Simulation summary

Compound	Symmetry	Case	Functional	Result
Nb4Sr3Ba2O15	#156	-	DFT (PBEsol)	atomic volume 13.5 Å3/atom
AlCu5Ni2Pt2	#5	(100) face, 8.4 Å film	HSE06 hybrid DFT	calculated bandgap energy 0.00 eV